{"compound": "amorphous InGaO_x (In/Ga = 1/2)", "system": "O atom (neighbours Ga at 1.81 Å (which has 4 O), Ga at 1.85 Å (4 O), Ga at 1.91 Å (4 O)), non-defective cell, melt-quench realization 7", "method": "HSE06 ΔSCF on r²SCAN geometries", "remark": "not checked against measurements; a learned potential made the glass", "core-level O 1s binding-energy shift (relative to its element's mean in the defect-free film) [eV]": 0.42}
{"compound": "amorphous Ga-Zn oxide (Ga:Zn = 5:1)", "system": "O atom (neighbours Ga at 1.82 Å (which has 4 O), Ga at 1.86 Å (3 O), Zn at 1.95 Å (3 O); 2.93 Å from the defect) at an O vacancy (charge 0; the missing O was bonded to 3 Ga; nearest metals Ga at 1.4 Å, Ga at 1.6 Å, Ga at 2.6 Å, Ga at 3.3 Å and Ga at 3.3 Å)", "method": "r²SCAN ΔSCF", "remark": "not checked against measurements; a learned potential made the glass; includes a lasting rearrangement of the glass", "core-level O 1s binding-energy shift (relative to its element's mean in the defect-free film) [eV]": -0.18}
{"compound": "hydroxylated cubic bixbyite In2O3(111) (3.4 bridging OH/nm²)", "system": "O atom (in C2H3O2; bonded to C, and to In of the surface) of reacted acetic acid (split into C2H3O2 (on In) and H (on O)), adsorption density 0.56 nm⁻²", "method": "PBEsol ΔSCF on r²SCAN+rVV10 geometries", "remark": "not checked against measurements; other products may be lower", "core-level O 1s binding-energy shift (relative to O bonded to C in gaseous AcOH) [eV]": -2.09}
{"compound": "amorphous In-Ga oxide (In:Ga = 1:5)", "system": "O atom (neighbours Ga at 1.78 Å (which has 4 O), Ga at 1.85 Å (5 O), Ga at 2.03 Å (5 O)), defect-free, quenched sample 3", "method": "HSE06 ΔSCF on r²SCAN geometries", "remark": "not checked against measurements; a learned potential made the glass", "core-level O 1s binding-energy shift (relative to its element's mean in the defect-free film) [eV]": 0.21}
{"compound": "a-HfO2/a-InGa3Zn2O8 stack", "system": "O atom (bonded to 3 Hf at 2.00 to 2.14 Å; 2.7 Å from the defect's centre; 5.0 Å into the amorphous HfO2 from the interface) at interstitial H (charge +1; 5.7 Å into the amorphous HfO2 from the interface) in a stack", "method": "PBEsol ΔSCF on HSE06 geometries", "remark": "atoms' shifts narrowly missed their lab check; one small model of the interface; includes a wider rearrangement of the stack", "core-level O 1s binding-energy shift (relative to the mean line inside the amorphous HfO2 without the defect) [eV]": 0.18, "initial-state part of the O 1s shift (relative to the mean line inside the amorphous HfO2 without the defect) [eV]": 0.11, "final-state (screening) part of the O 1s shift (relative to the mean line inside the amorphous HfO2 without the defect) [eV]": 0.07}
{"compound": "(101)-oriented α-cristobalite SiO2 with 4.9 × 10¹⁴ surface OCH3 groups/cm²", "system": "O atom (in OH; bonded to H, and to C of the surface; donating an H bond to O) of reacted atomic O (turned into OH (with H from the slab, on C)), adsorption density 0.61 nm⁻²", "method": "HSE06 ΔSCF on r²SCAN+rVV10 geometries", "remark": "not checked against measurements; other products may be lower", "core-level O 1s binding-energy shift (relative to O bonded to 2 H in gaseous H2O) [eV]": -2.67}
{"compound": "AlN(10-10) (clean surface)", "system": "O atom (bonded to H and C; donating an H bond to N) of intact adsorbed hexafluoroacetylacetone (enol), adsorption density 1.08 nm⁻²", "method": "r²SCAN ΔSCF on r²SCAN+rVV10 geometries", "remark": "not checked against measurements; at best metastable, as a reacted form is lower", "core-level O 1s binding-energy shift (relative to O bonded to H and C in gaseous Hhfac) [eV]": -3.26, "initial-state part of the O 1s shift (relative to O bonded to H and C in gaseous Hhfac) [eV]": -1.83, "final-state (screening) part of the O 1s shift (relative to O bonded to H and C in gaseous Hhfac) [eV]": -1.43}
{"compound": "a-HfO2/a-Al2O3 stack", "system": "O atom (bonded to 3 Al at 1.77 to 1.84 Å; 3.4 Å from the defect's centre; 4.7 Å into the amorphous Al2O3 from the other interface) at an O vacancy (charge +2; 5.1 Å into the amorphous Al2O3 from the interface) in a stack", "method": "HSE06 ΔSCF", "remark": "atoms' shifts narrowly missed their lab check; one small model of the interface; includes a wider rearrangement of the stack", "core-level O 1s binding-energy shift (relative to the mean line inside the amorphous Al2O3 without the defect) [eV]": 1.30}
{"compound": "amorphous Ga-Zn oxide (Ga:Zn = 1:1)", "system": "O atom (neighbours Ga at 1.87 Å (which has 4 O), Ga at 1.90 Å (3 O), Zn at 2.05 Å (4 O); 2.06 Å from the defect) at an O vacancy (charge 0; the missing O was bonded to 2 Ga and 1 Zn; nearest metals Ga at 1.4 Å, Zn at 1.9 Å, Ga at 2.0 Å, Ga at 3.3 Å and Ga at 3.4 Å)", "method": "HSE06 ΔSCF on r²SCAN geometries", "remark": "not checked against measurements; a learned potential made the glass", "core-level O 1s binding-energy shift (relative to its element's mean in the defect-free film) [eV]": -0.50}
{"compound": "bare (0001)-oriented cobalt surface", "system": "O atom (in CO; bonded to C) of the adsorbed product of the step Mo(CO)6 → Mo(CO)5* + CO*, adsorption density 1.19 nm⁻²", "method": "r²SCAN ΔSCF on r²SCAN+rVV10 geometries", "remark": "not checked against measurements; the product may have lower forms", "core-level O 1s binding-energy shift (relative to O bonded to C in gaseous hexacarbonylmolybdenum, after adding the adsorbate-free surface's work function) [eV]": -4.04, "initial-state part of the O 1s shift (relative to O bonded to C in gaseous hexacarbonylmolybdenum, after adding the adsorbate-free surface's work function) [eV]": -0.99, "final-state (screening) part of the O 1s shift (relative to O bonded to C in gaseous hexacarbonylmolybdenum, after adding the adsorbate-free surface's work function) [eV]": -3.05}
{"compound": "bare anatase-phase TiO2 (101) substrate", "system": "O atom (bonded to N) of intact adsorbed N2O, adsorption density 0.86 nm⁻²", "method": "HSE06 ΔSCF on r²SCAN+rVV10 geometries", "remark": "not checked against measurements; less sure, as electrons probably drifted into a level that the hole pulls down", "core-level O 1s binding-energy shift (relative to O bonded to N in gaseous N2O) [eV]": -0.88}
{"compound": "amorphous SiO2 film with TiN(001) top and bottom electrodes and 1.7 × 10¹⁴ cm⁻² of extra oxygen", "system": "O atom (bonded to 2 Si at 1.57 to 1.59 Å with an angle of 154°; 2.5 Å from the defect's centre; 3.4 Å into the amorphous SiO2 from the electrode's outer plane) at interstitial O (1.8 Å into the amorphous SiO2 from the electrode's outer plane) in a stack", "method": "r²SCAN ΔSCF", "remark": "atoms' shifts narrowly missed their lab check; one small model of the interface; the shift's zero is unsure by a few tenths of an eV", "core-level O 1s binding-energy shift (relative to the mean line 3 to 5.5 Å from the metal in the amorphous SiO2 without the defect) [eV]": -0.34}